Calculated properties

Q: What does SevenNet-0 (machine-learned potential) give for Pt9LiAg2 (P-3m1)?
A: The atomic volume is 15.7 Å3/atom.

Q: What does PBE0 give for cubic Ba$_2$TlSbO$_6$ (Fm$\bar{3}$m)?
A: The computed band-gap energy is 1.75 eV.

Q: What does PBEsol give for cubic PtAg$_3$ (Pm$\bar{3}$m)?
A: The atomic volume is 16.1 Å3/atom.

Q: What does LDA give for orthorhombic LiVPO$_5$ (Aem2) (remark: doubtful: it includes the strain energy of another functional's geometry)?
A: The relative total energy (Pnma phase taken as zero) is 44.30 meV/atom.

Q: What does PET-OMat-S (machine-learned potential) give for CoPd (Pmma) (at 20 GPa)?
A: The bulk elastic modulus is 368 GPa.

Task: estimate the PET-MAD-S 1.6 (machine-learned potential) result for monoclinic SbIn$_3$S$_4$Te$_2$ (Cm).
Answer: polycrystalline shear modulus in the Voigt-Reuss-Hill approximation 8.92 GPa, Hill-averaged Young's modulus 22.95 GPa, Poisson's ratio (Hill) 0.286, polycrystalline longitudinal elastic wave velocity v$_l$ 2.622 km s⁻¹, polycrystalline shear wave velocity 1.434 km s⁻¹ and θ$_D$^el 149.1 K

Task: estimate the PET-OMat-S (machine-learned potential) result for CaTiIrAl (P4/nmm) (-1% biaxial strain in the (110) plane).
Answer: atomic volume 17.3 Å3/atom

Q: What does r2SCAN give for trigonal LaHfSbO$_6$ (P312) ((11$\bar{2}$0) plane strained biaxially by +1%)?
A: The lattice constant a is 5.411 Å, the cell parameter along the c axis is 5.199 Å, the density ρ is 6.805 g/cm3, the mean NN distance is 2.058 Å, the distance from antimony to the closest atom in its first coordination shell is 1.991 Å and the longest center-to-vertex distance in the Sb coordination polyhedron is 1.999 Å.

Task: estimate the r2SCAN result for tetragonal MgCdCo$_2$Ni$_2$In$_2$ (P$\bar{4}$m2).
Answer: net magnetization 0.36 μB per atom

Q: What does r2SCAN give for tetragonal FeRhPdMn (I$\bar{4}$m2) (at 3 GPa) (remark: doubtful: it relaxed to a cell whose proportions differ from the given one's by over 8%)?
A: The net magnetization is 0.10 μB per atom.

Q: What does PBEsol give for CaRhIn (Pnma)?
A: The bulk elastic modulus is 79 GPa.

Task: estimate the PBEsol result for InAu2SnBi (C2/m).
Answer: lowest ω$_{opt}$(Γ) (< 0 if imaginary) 14.36 cm⁻¹

Q: What does r2SCAN+rVV10 give for trigonal W$_2$TiMoS$_8$ (P3m1) ((0001) plane strained biaxially by +1.6%)?
A: The lattice constant a is 3.260 Å, the cell parameter along the c axis is 24.55 Å, the density ρ is 5.643 g/cm3, the mean NN distance is 2.424 Å, the distance from tungsten to the closest atom in its first coordination shell is 2.428 Å and the longest center-to-vertex distance in the W coordination polyhedron is 2.428 Å.

Task: estimate the RPA@r2SCAN result for orthorhombic Nb$_2$Rh (Fmmm).
Answer: formation energy per atom -0.24 eV per atom

Q: What does rVV10 give for triclinic C$_{14}$H$_{22}$CuN$_4$ (P$\bar{1}$) (at 0.5 GPa) (remark: doubtful: the cell isn't fully relaxed)?
A: The net magnetization is 0.02 μB per atom.

Q: What does SevenNet-l3i5 (machine-learned potential) give for cubic LiMn$_3$C (Pm$\bar{3}$m)?
A: The atomic volume is 11.9 Å3/atom.